Simulation summary

At the r2SCAN level, LaPd2SnSb (#129) shows an orbital-resolved DOS at E_F for La 5d (eV⁻¹ per La atom) of 0.84, an orbital-resolved DOS at E_F for La 4f (eV⁻¹ per La atom) of 0.11, an orbital-resolved DOS at E_F for Pd 4d (eV⁻¹ per Pd atom) of 0.31, an orbital-resolved DOS at E_F for Sn 5s (eV⁻¹ per Sn atom) of 0.047, an orbital-resolved DOS at E_F for Sn 5p (eV⁻¹ per Sn atom) of 0.61 and an orbital-resolved DOS at E_F for Sb 5s (eV⁻¹ per Sb atom) of 0.098.

At the r2SCAN level, Y6NiGe2 (P-62m) shows an orbital-resolved DOS at E_F for Y 4d (eV⁻¹ per Y atom) of 0.82, an orbital-resolved DOS at E_F for Ni 3d (eV⁻¹ per Ni atom) of 0.43, an orbital-resolved DOS at E_F for Ge 4s (eV⁻¹ per Ge atom) of 0.023 and an orbital-resolved DOS at E_F for Ge 4p (eV⁻¹ per Ge atom) of 0.32.

At the r2SCAN level, CrMn2Zn (#123) shows an orbital-resolved DOS at E_F for Cr 3d (eV⁻¹ per Cr atom) of 0.73, an orbital-resolved DOS at E_F for Mn 3d (eV⁻¹ per Mn atom) of 0.37 and an orbital-resolved DOS at E_F for Zn 3d (eV⁻¹ per Zn atom) of 0.011.

At the r2SCAN level, GdCuSi2 (#63) shows an orbital-resolved DOS at E_F for Gd 5d (eV⁻¹ per Gd atom) of 0.28, an orbital-resolved DOS at E_F for Gd 4f (eV⁻¹ per Gd atom) of 0.066, an orbital-resolved DOS at E_F for Cu 3d (eV⁻¹ per Cu atom) of 0.059 and an orbital-resolved DOS at E_F for Si 3p (eV⁻¹ per Si atom) of 0.16.

According to r2SCAN, Ta6PtSn (#200) has an orbital-resolved DOS at E_F for Ta 5d (eV⁻¹ per Ta atom) of 1.36, an orbital-resolved DOS at E_F for Pt 5d (eV⁻¹ per Pt atom) of 0.64, an orbital-resolved DOS at E_F for Sn 5s (eV⁻¹ per Sn atom) of 0.039 and an orbital-resolved DOS at E_F for Sn 5p (eV⁻¹ per Sn atom) of 0.26.

At the r2SCAN level, Ba2RhSn6 (#164) shows an orbital-resolved DOS at E_F for Ba 5d (eV⁻¹ per Ba atom) of 0.25, an orbital-resolved DOS at E_F for Rh 4d (eV⁻¹ per Rh atom) of 0.45, an orbital-resolved DOS at E_F for Sn 5s (eV⁻¹ per Sn atom) of 0.058 and an orbital-resolved DOS at E_F for Sn 5p (eV⁻¹ per Sn atom) of 0.33.

According to r2SCAN, Nb3Au (#123) has an orbital-resolved DOS at E_F for Nb 4d (eV⁻¹ per Nb atom) of 0.88 and an orbital-resolved DOS at E_F for Au 5d (eV⁻¹ per Au atom) of 0.17.

At the r2SCAN level, Zr4As3P (#166) shows an orbital-resolved DOS at E_F for Zr 4d (eV⁻¹ per Zr atom) of 0.75, an orbital-resolved DOS at E_F for As 4s (eV⁻¹ per As atom) of 0.007, an orbital-resolved DOS at E_F for As 4p (eV⁻¹ per As atom) of 0.11 and an orbital-resolved DOS at E_F for P 3p (eV⁻¹ per P atom) of 0.068.

At the r2SCAN level, PdAuIn4 (#123) shows an orbital-resolved DOS at E_F for Pd 4d (eV⁻¹ per Pd atom) of 0.13, an orbital-resolved DOS at E_F for Au 5d (eV⁻¹ per Au atom) of 0.064, an orbital-resolved DOS at E_F for In 5s (eV⁻¹ per In atom) of 0.069 and an orbital-resolved DOS at E_F for In 5p (eV⁻¹ per In atom) of 0.31.

At the r2SCAN level, Ba2MgRh4Sn3 (#115) shows an orbital-resolved DOS at E_F for Ba 5d (eV⁻¹ per Ba atom) of 0.44, an orbital-resolved DOS at E_F for Rh 4d (eV⁻¹ per Rh atom) of 0.42, an orbital-resolved DOS at E_F for Sn 5s (eV⁻¹ per Sn atom) of 0.053 and an orbital-resolved DOS at E_F for Sn 5p (eV⁻¹ per Sn atom) of 0.43.

At the r2SCAN level, Sr4AlGe3 (#25) shows an orbital-resolved DOS at E_F for Sr 4d (eV⁻¹ per Sr atom) of 0.26, an orbital-resolved DOS at E_F for Al 3p (eV⁻¹ per Al atom) of 0.46, an orbital-resolved DOS at E_F for Ge 4s (eV⁻¹ per Ge atom) of 0.013 and an orbital-resolved DOS at E_F for Ge 4p (eV⁻¹ per Ge atom) of 0.14.

At the r2SCAN level, Y2Ga2Al3 (#12) shows an orbital-resolved DOS at E_F for Y 4d (eV⁻¹ per Y atom) of 0.70, an orbital-resolved DOS at E_F for Ga 4s (eV⁻¹ per Ga atom) of 0.012, an orbital-resolved DOS at E_F for Ga 4p (eV⁻¹ per Ga atom) of 0.28 and an orbital-resolved DOS at E_F for Al 3p (eV⁻¹ per Al atom) of 0.18.

At the r2SCAN level, Hf2Ir (#227) shows an orbital-resolved DOS at E_F for Hf 5d (eV⁻¹ per Hf atom) of 0.84 and an orbital-resolved DOS at E_F for Ir 5d (eV⁻¹ per Ir atom) of 0.38.

According to r2SCAN, TaNb2In (#123) has an orbital-resolved DOS at E_F for Ta 5d (eV⁻¹ per Ta atom) of 0.43, an orbital-resolved DOS at E_F for Nb 4d (eV⁻¹ per Nb atom) of 0.61, an orbital-resolved DOS at E_F for In 5s (eV⁻¹ per In atom) of 0.015 and an orbital-resolved DOS at E_F for In 5p (eV⁻¹ per In atom) of 0.20.

According to r2SCAN, Mg3Cu8Ge (#160) has an orbital-resolved DOS at E_F for Cu 3d (eV⁻¹ per Cu atom) of 0.11, an orbital-resolved DOS at E_F for Ge 4s (eV⁻¹ per Ge atom) of 0.038 and an orbital-resolved DOS at E_F for Ge 4p (eV⁻¹ per Ge atom) of 0.71.

According to r2SCAN, C14 W2Co3Si has an orbital-resolved DOS at E_F for W 5d (eV⁻¹ per W atom) of 1.01, an orbital-resolved DOS at E_F for Co 3d (eV⁻¹ per Co atom) of 0.92 and an orbital-resolved DOS at E_F for Si 3p (eV⁻¹ per Si atom) of 0.11.